Calculated properties

crystal  space group  case  functional  remark  result
monoclinic In<sub>2</sub>Ga<sub>3</sub>P<sub>4</sub>As  Cm, #8  +1% [100] uniaxial strain  MACE-MPA-0 (machine-learned potential)  -  V/N 24 Å^3/atom
orthorhombic Sr<sub>3</sub>PSb  Pmmn, #59  -  hybrid DFT (HSE06)  -  threshold energy for strong absorption (10 per micrometer) 2.240 eV; R(589 nm) 31.05 %; refractive index at 589 nm 3.500; imaginary part of the refractive index at 589 nm 0.234; refractive index at 193 nm 1.419; imaginary part of the refractive index at 193 nm 1.723
rhombohedral TaNb<sub>2</sub>W<sub>4</sub>Cu  R-3m, #166  -  DFT (r2SCAN)  -  average DOS within approximately ±0.2 eV of the Fermi level 0.558 states/eV per atom; G<sub>VRH</sub> 87.11 GPa; isotropic Young's modulus in the Voigt–Reuss–Hill (VRH) scheme 233.2 GPa; single-crystal elastic constant C11 370.8 GPa; single-crystal elastic constant C12 191.2 GPa; single-crystal elastic constant C13 161.5 GPa
rhombohedral SrCoCuZn  R3m, #160  -  DFT-PBEsol  -  average DOS within approximately ±0.2 eV of the Fermi level 0.764 states/eV per atom; mean Fermi velocity ⟨v<sub>F</sub>⟩ 3.068 10⁵ m/s; electron spin polarization in an energy window around E<sub>F</sub> -18.54 %; largest local spin magnetic moment μ<sub>spin</sub> 0.409 μ_B
monoclinic TiMnO<sub>4</sub>  P2<sub>1</sub>/c, #14  -  r2SCAN+rVV10  doubtful: it includes the strain energy of another functional's geometry  E<sub>form</sub> -2.7 eV atom⁻¹
monoclinic PdNb<sub>2</sub>S<sub>6</sub>  C2/m, #12  -  r2SCAN+D3(BJ)  -  average DOS within approximately ±0.2 eV of the Fermi level 0.140 states/eV per atom
trigonal Pb<sub>5</sub>SnS<sub>3</sub>Te<sub>3</sub>  P3m1, #156  +2.4% [0001] uniaxial strain  GLLB-SC  -  m<sub>h</sub>* (harmonic average over directions) 0.376 m_e
hexagonal CoPd<sub>5</sub>  P-62m, #189  uud state  DFT-PBEsol  -  computed E<sub>g</sub> 0.0 eV
tetragonal FeCo<sub>2</sub>Pd  P4/mmm, #123  -  WC  -  average DOS within approximately ±0.2 eV of the Fermi level 0.909 states/eV per atom; mean Fermi velocity ⟨v<sub>F</sub>⟩ 3.448 10⁵ m/s; electron spin polarization in an energy window around E<sub>F</sub> -63.55 %; largest local spin magnetic moment μ<sub>spin</sub> 2.740 μ_B
rhombohedral CaGe<sub>2</sub>P<sub>2</sub>  R-3m, #166  -1.6% (0001) biaxial strain  DFT (r2SCAN)  -  average DOS within approximately ±0.2 eV of the Fermi level 0.081 states/eV per atom; E<sub>strained</sub> − E<sub>unstrained</sub> 5.654 meV atom⁻¹; mean biaxial stress (tension positive) -2.658 GPa
trigonal InSnO<sub>3</sub>  P-31m, #162  -1.6% (0001) biaxial strain  r2SCAN+rVV10  -  E<sub>strained</sub> − E<sub>unstrained</sub> 5.487 meV atom⁻¹; mean biaxial stress (tension positive) -3.047 GPa
monoclinic Hf<sub>2</sub>ZrGeO<sub>8</sub>  C2/m, #12  -  hybrid DFT (HSE06)  -  computed smallest valence-to-conduction band gap at the same k-point 4.058 eV; m<sub>h</sub>* (harmonic average over directions) 1.937 m_e
trigonal SrGe<sub>2</sub>Te<sub>3</sub>  P-3m1, #164  -  rVV10+SOC  -  E<sub>form</sub> -0.6 eV atom⁻¹
orthorhombic Ag<sub>4</sub>Co  Ibam, #72  +0.75% [100] uniaxial strain  MS1  -  average DOS within approximately ±0.2 eV of the Fermi level 0.367 states/eV per atom; electron spin polarization in an energy window around E<sub>F</sub> -22.54 %; largest local spin magnetic moment μ<sub>spin</sub> 1.998 μ_B
monoclinic SrPbBi<sub>4</sub>O<sub>8</sub>  Cm, #8  cell parameters taken from BaSrBi<sub>4</sub>O<sub>8</sub>  HSE06+D3  doubtful: it relaxed to a cell whose proportions differ from the given one's by over 8%  computed smallest valence-to-conduction band gap at the same k-point 3.624 eV
infinite-layer CaCoO<sub>2</sub>  P4/mmm, #123  at 4 GPa  OFR2  -  net magnetic moment μ 0.4 μB/atom